DFT results

## RuI2Br (Amm2)
r2SCAN+rVV10 results
modulus of the bromine nuclear quadrupole coupling e²Qq/h: 326 MHz
highest ν_NQR(Br): 163 MHz

## Sr2CeMnO6 (P21/c)
r2SCAN+U results
modulus of the manganese nuclear quadrupole coupling e²Qq/h: 1.22 MHz
highest ν_NQR(Mn): 0.335 MHz

## SrAg₂ZnGa (Imm2)
r2SCAN results
modulus of the zinc nuclear quadrupole coupling e²Qq/h: 5.56 MHz
highest ν_NQR(Zn): 1.65 MHz
EFG tensor eigenvalue Vzz for Ga: 2.90 ×10²¹ V/m²
η of the EFG at Ga: 0.86
modulus of the gallium nuclear quadrupole coupling e²Qq/h: 12.0 MHz
highest ν_NQR(Ga): 6.69 MHz

## NaSrScF6 (P-31c)
r2SCAN results
modulus of the strontium nuclear quadrupole coupling e²Qq/h: 0.660 MHz
highest ν_NQR(Sr): 0.110 MHz
EFG tensor eigenvalue Vzz for Sc: 0.91 ×10²¹ V/m²
η of the EFG at Sc: 0.00
modulus of the scandium nuclear quadrupole coupling e²Qq/h: 4.85 MHz
highest ν_NQR(Sc): 1.04 MHz

## Li2NbF6 (P-31m)
r2SCAN results
modulus of the niobium nuclear quadrupole coupling e²Qq/h: 110 MHz
highest ν_NQR(Nb): 18.3 MHz
EFG tensor eigenvalue Vzz for F: 6.57 ×10²¹ V/m²
η of the EFG at F: 0.35

## BaCaBiBr (R3̄m)
r2SCAN+rVV10 results
modulus of the calcium nuclear quadrupole coupling e²Qq/h: 0.598 MHz
highest ν_NQR(Ca): 0.128 MHz
EFG tensor eigenvalue Vzz for Bi: 0.196 ×10²¹ V/m²
η of the EFG at Bi: 0.00
modulus of the bismuth nuclear quadrupole coupling e²Qq/h: 2.00 MHz
highest ν_NQR(Bi): 0.334 MHz

## La₆CoNi₂ (P2₁/c)
r2SCAN results
modulus of the nickel nuclear quadrupole coupling e²Qq/h: 22.3 MHz
highest ν_NQR(Ni): 11.3 MHz

## NaCrF₄ (P2₁/c)
r2SCAN+U results
modulus of the chromium nuclear quadrupole coupling e²Qq/h: 11.5 MHz
highest ν_NQR(Cr): 5.76 MHz

## Sc₃Au₄Zn₂Ga₂ (P3̄m1)
r2SCAN results
modulus of the gallium nuclear quadrupole coupling e²Qq/h: 40.0 MHz
highest ν_NQR(Ga): 20.0 MHz

## Na₃Sc₂MoO₆ (C2/m)
r2SCAN+U results
modulus of the molybdenum nuclear quadrupole coupling e²Qq/h: 1.01 MHz
highest ν_NQR(Mo): 0.304 MHz

## Sc₂MgPt₄In (P4/mmm)
r2SCAN results
modulus of the indium nuclear quadrupole coupling e²Qq/h: 9.34 MHz
highest ν_NQR(In): 1.56 MHz

## BaPt₂Ga (Pmmn)
r2SCAN results
modulus of the gallium nuclear quadrupole coupling e²Qq/h: 32.6 MHz
highest ν_NQR(Ga): 16.4 MHz

## Ca₃MnNb₃N₈ (R3̄m)
r2SCAN results
modulus of the manganese nuclear quadrupole coupling e²Qq/h: 15.8 MHz
highest ν_NQR(Mn): 4.73 MHz
EFG tensor eigenvalue Vzz for Nb: -3.87 ×10²¹ V/m²
η of the EFG at Nb: 0.45
modulus of the niobium nuclear quadrupole coupling e²Qq/h: 29.9 MHz
highest ν_NQR(Nb): 4.90 MHz

## BaNi₂F₆ (P3̄1m)
r2SCAN+U results
modulus of the nickel nuclear quadrupole coupling e²Qq/h: 1.82 MHz
highest ν_NQR(Ni): 0.910 MHz
EFG tensor eigenvalue Vzz for F: -5.65 ×10²¹ V/m²
η of the EFG at F: 0.56

## Ca₂ZnHfS₅ (Cmc2₁)
r2SCAN results
modulus of the hafnium nuclear quadrupole coupling e²Qq/h: 745 MHz
highest ν_NQR(Hf): 154 MHz

## BaLaS₂ (R3̄m)
r2SCAN+rVV10 results
modulus of the lanthanum nuclear quadrupole coupling e²Qq/h: 13.3 MHz
highest ν_NQR(La): 2.86 MHz
EFG tensor eigenvalue Vzz for S: -0.09 ×10²¹ V/m²
η of the EFG at S: 0.00
modulus of the sulfur nuclear quadrupole coupling e²Qq/h: 0.151 MHz
highest ν_NQR(S): 0.076 MHz

## ScZnIn (P6₃mc)
r2SCAN results
modulus of the zinc nuclear quadrupole coupling e²Qq/h: 6.44 MHz
highest ν_NQR(Zn): 1.93 MHz
EFG tensor eigenvalue Vzz for In: 6.43 ×10²¹ V/m²
η of the EFG at In: 0.00
modulus of the indium nuclear quadrupole coupling e²Qq/h: 120 MHz
highest ν_NQR(In): 20.0 MHz

## C₈H₁₂CoN₂O₄S (Pmc2₁)
r2SCAN+rVV10 results
modulus of the cobalt nuclear quadrupole coupling e²Qq/h: 121 MHz
highest ν_NQR(Co): 23.6 MHz
EFG tensor eigenvalue Vzz for S: 0.75 ×10²¹ V/m²
η of the EFG at S: 0.05
modulus of the sulfur nuclear quadrupole coupling e²Qq/h: 1.26 MHz
highest ν_NQR(S): 0.630 MHz

## LuSbI₆ (C2)
r2SCAN+rVV10 results
modulus of the antimony nuclear quadrupole coupling e²Qq/h: 16.8 MHz
highest ν_NQR(Sb): 4.99 MHz

## Cs₃SbSeS₃ (R3c)
r2SCAN+rVV10 results
modulus of the sulfur nuclear quadrupole coupling e²Qq/h: 32.6 MHz
highest ν_NQR(S): 16.3 MHz

## Cs₂RbInO₃ (C2/m)
r2SCAN+rVV10 results
modulus of the indium nuclear quadrupole coupling e²Qq/h: 279 MHz
highest ν_NQR(In): 46.5 MHz

## Y₂PdGe₃ (P6/mmm)
r2SCAN results
modulus of the germanium nuclear quadrupole coupling e²Qq/h: 31.7 MHz
highest ν_NQR(Ge): 5.26 MHz

## Zr₂Ti₃Ni₂ (C2/m)
r2SCAN results
modulus of the nickel nuclear quadrupole coupling e²Qq/h: 19.6 MHz
highest ν_NQR(Ni): 9.83 MHz

## LiCa₃Sb₂H (Pnma)
r2SCAN results
modulus of the hydrogen nuclear quadrupole coupling e²Qq/h: 0.0031 MHz
highest ν_NQR(H): 0.003 MHz

## Ca2Ir4GeAs3 (P-4m2)
r2SCAN results
modulus of the germanium nuclear quadrupole coupling e²Qq/h: 37.0 MHz
highest ν_NQR(Ge): 6.16 MHz

## murdochite-type Ni₆MnO₈
r2SCAN+U results
modulus of the manganese nuclear quadrupole coupling e²Qq/h: 0.605 MHz
highest ν_NQR(Mn): 0.182 MHz

## ordered ZrSb₀.₅As₀.₂₅P₀.₂₅ (P3̄m1)
r2SCAN results
modulus of the arsenic nuclear quadrupole coupling e²Qq/h: 12.3 MHz
highest ν_NQR(As): 6.16 MHz
EFG tensor eigenvalue Vzz for P: 0.50 ×10²¹ V/m²
η of the EFG at P: 0.00

## NbNiCu (P6̄m2)
r2SCAN results
modulus of the nickel nuclear quadrupole coupling e²Qq/h: 4.52 MHz
highest ν_NQR(Ni): 2.26 MHz
EFG tensor eigenvalue Vzz for Cu: 3.72 ×10²¹ V/m²
η of the EFG at Cu: 0.00
modulus of the copper nuclear quadrupole coupling e²Qq/h: 19.8 MHz
highest ν_NQR(Cu): 9.88 MHz

## ZrPdAl (P-62m)
r2SCAN results
modulus of the aluminum nuclear quadrupole coupling e²Qq/h: 2.88 MHz
highest ν_NQR(Al): 0.801 MHz

## Cs2Sc2ZrSe6 (C2/m)
r2SCAN+rVV10 results
modulus of the scandium nuclear quadrupole coupling e²Qq/h: 1.15 MHz
highest ν_NQR(Sc): 0.247 MHz
EFG tensor eigenvalue Vzz for Zr: -0.35 ×10²¹ V/m²
η of the EFG at Zr: 0.17
modulus of the zirconium nuclear quadrupole coupling e²Qq/h: 1.47 MHz
highest ν_NQR(Zr): 0.440 MHz

## Cr2ZrTaO8 (Cmmm)
r2SCAN+U results
modulus of the zirconium nuclear quadrupole coupling e²Qq/h: 32.3 MHz
highest ν_NQR(Zr): 9.68 MHz
EFG tensor eigenvalue Vzz for Ta: -7.66 ×10²¹ V/m²
η of the EFG at Ta: 0.30
modulus of the tantalum nuclear quadrupole coupling e²Qq/h: 587 MHz
highest ν_NQR(Ta): 125 MHz

## NbHPo₂ (R3m)
r2SCAN+rVV10 results
modulus of the hydrogen nuclear quadrupole coupling e²Qq/h: 0.029 MHz
highest ν_NQR(H): 0.022 MHz